First-principles data

β-Ga2O3 (C2/m), C on O's site, threefold (two tetrahedral Ga neighbors) O site, neutral, C relaxed off the site by PBEsol -> d(C–O) for the nearest O atom among the neighbours of C and of its original site 1.57 Å, k_stretch(C–O) for the O closest to C among those adjacent to it or to its initial site 6.7 eV/Å², carbon–gallium separation (2 closest Ga atoms neighbouring C or its initial position) 1.94 Å, longitudinal force constant between C and each of the 2 nearest Ga atoms neighboring it or its starting site 12.0 eV/Å², distance r(C–Ga) to the 3rd nearest of the Ga atoms adjacent to C or to its site before relaxation 1.98 Å, stretching constant k(C–Ga) for the 3rd nearest Ga among atoms neighboring C or its starting site 10.8 eV/Å²
MgO (Fm-3m), interstitial C, neutral, 2 unpaired electrons by HSE06 -> d(C–O) to the closest O atom 1.28 Å, spring constant for stretching between carbon and the closest oxygen atom 58.0 eV/Å², interatomic separation r(C-Mg) for the 3 Mg atoms closest to C 2.04 Å, C–Mg stretching force constant for the 3 nearest Mg neighbors 8.7 eV/Å²
monoclinic HfO2 (P21/c), C on Hf's site, neutral, C relaxed off the site, like an interstitial beside a vacancy by r²SCAN -> carbon–oxygen separation (2 closest O atoms neighbouring C or its initial position) 1.28 Å, longitudinal force constant between C and each of the 2 nearest O atoms neighboring it or its starting site 37.1 eV/Å², distance r(C–O) to the 3rd nearest of the O atoms adjacent to C or to its site before relaxation 1.31 Å, stretching constant k(C–O) for the 3rd nearest O among atoms neighboring C or its starting site 29.1 eV/Å², C–O distance (4th nearest O among the neighbors of C and of its original site) 2.55 Å, C–O stretching force constant for the 4th nearest O among the neighbors of C and of its initial site -0.1 eV/Å²